First-principles data

Calculations on Zr3W3Ir2 in No. 25 with PET-MAD-S 1.6 (machine-learned potential) yield a lowest zone-centre optic mode frequency (negative when imaginary) of 85.79 cm^-1. With GAM, we obtain for SrTe3 in No. 113 a lowest zone-centre optic mode frequency (negative when imaginary) of 27.82 cm^-1. Calculations on copper(II) molybdate (CuMoO4) in No. 13 with SevenNet-l3i5 (machine-learned potential) yield a lowest zone-centre optic mode frequency (negative when imaginary) of 66.40 cm^-1. Calculations on Hf3Ta2C3N2 in No. 139 with PBEsol yield a lowest zone-centre optic mode frequency (negative when imaginary) of 91.75 cm^-1. Calculations on Sc3FeO6 in No. 36 with PET-OMat-S (machine-learned potential) (remark: not the ground state) yield a lowest zone-centre optic mode frequency (negative when imaginary) of 90.99 cm^-1. Calculations on LuNi6Se8 in No. 225 with r2SCAN yield a lowest zone-centre optic mode frequency (negative when imaginary) of 50.57 cm^-1. Calculations on Ti4NbN5 in No. 139 with MACE-MPA-0 (machine-learned potential) yield a lowest zone-centre optic mode frequency (negative when imaginary) of 88.71 cm^-1. With PBEsol, we obtain for CuSnSb in F-43m a lowest zone-centre optic mode frequency (negative when imaginary) of 94.01 cm^-1. Calculations on Ni4BSi in No. 123 with MACE-MPA-0 (machine-learned potential) yield a lowest zone-centre optic mode frequency (negative when imaginary) of 133.7 cm^-1. Calculations on Ta3Zr2CN4 in No. 156 with PET-OMat-S (machine-learned potential) yield a lowest zone-centre optic mode frequency (negative when imaginary) of 62.44 cm^-1. Calculations on AuMnS2 in No. 15 with MACE-MPA-0 (machine-learned potential) yield a lowest zone-centre optic mode frequency (negative when imaginary) of 47.54 cm^-1. Calculations on BaSrRhSn in No. 160 with PET-OMat-S (machine-learned potential) yield a lowest zone-centre optic mode frequency (negative when imaginary) of 53.53 cm^-1. Calculations on La4Ru3Cu in No. 25 with PET-OMat-S (machine-learned potential) yield a lowest zone-centre optic mode frequency (negative when imaginary) of 43.22 cm^-1. Calculations on CsPF4 in No. 5 with PET-MAD-S 1.6 (machine-learned potential) yield a lowest zone-centre optic mode frequency (negative when imaginary) of 62.50 cm^-1. With GFN1-xTB (tight binding), we obtain for Nb7Mo in No. 123 a lowest zone-centre optic mode frequency (negative when imaginary) of 56.78 cm^-1. Calculations on lithium hexafluorohafnate (Li2HfF6) in No. 162 (pressurized to 3 GPa) with PBEsol yield a lowest zone-centre optic mode frequency (negative when imaginary) of 147.1 cm^-1, a direction-averaged optical dielectric constant of 2.369, a polarization-averaged long-wavelength refractive index of 1.539 and a ne − no of 0.006. Calculations on Na2Zn2BiAs in No. 115 with r2SCAN yield a lowest zone-centre optic mode frequency (negative when imaginary) of 43.54 cm^-1. With LDA, we obtain for YNiCu in No. 51 a lowest zone-centre optic mode frequency (negative when imaginary) of 84.18 cm^-1. Calculations on Au2HgSiS3Se in No. 8 with PBEsol yield a lowest zone-centre optic mode frequency (negative when imaginary) of 15.75 cm^-1. Calculations on TiIrNi2Ge2 in No. 99 with PBEsol yield a lowest zone-centre optic mode frequency (negative when imaginary) of 65.08 cm^-1. Calculations on LuAgSe2 in No. 113 with PBEsol yield a lowest zone-centre optic mode frequency (negative when imaginary) of 43.81 cm^-1. Calculations on LuCo in No. 166 with PET-OMat-S (machine-learned potential) yield a lowest zone-centre optic mode frequency (negative when imaginary) of 146.0 cm^-1. Calculations on FePd2 in No. 62 with EAM (force field) yield a lowest zone-centre optic mode frequency (negative when imaginary) of 57.10 cm^-1. With rVV10, we obtain for carbon disulphide (CS2) in No. 136 (pressurized to 1.5 GPa) a lowest zone-centre optic mode frequency (negative when imaginary) of 74.11 cm^-1. Calculations on SrCaN4 in No. 5 with PBEsol yield a lowest zone-centre optic mode frequency (negative when imaginary) of 142.8 cm^-1. Calculations on TaNbW2 in Fm-3m with PBEsol yield a lowest zone-centre optic mode frequency (negative when imaginary) of 159.3 cm^-1. With MACE-MPA-0 (machine-learned potential), we obtain for V3AlN in No. 63 a lowest zone-centre optic mode frequency (negative when imaginary) of 118.7 cm^-1. With LDA, we obtain for AlB2-type hafnium diboride (uniaxial strain ∥ [0001]: +3%) a lowest zone-centre optic mode frequency (negative when imaginary) of 435.6 cm^-1. With PBEsol, we obtain for TlAlF6 in No. 148 a lowest zone-centre optic mode frequency (negative when imaginary) of 128.3 cm^-1, a direction-averaged optical dielectric constant of 2.546, a polarization-averaged long-wavelength refractive index of 1.596 and a ne − no of 0.018. Calculations on baddeleyite-type hafnium dioxide (-2.25% biaxial strain parallel to (001)) with PBEsol (remark: doubtful) yield a lowest zone-centre optic mode frequency (negative when imaginary) of 82.64 cm^-1. Calculations on FeNi4Cd3 in P4/mmm with MACE-MPA-0 (machine-learned potential) yield a lowest zone-centre optic mode frequency (negative when imaginary) of 65.54 cm^-1. With SevenNet-0 (machine-learned potential), we obtain for BaNiSe2O8 in No. 148 a lowest zone-centre optic mode frequency (negative when imaginary) of 70.89 cm^-1.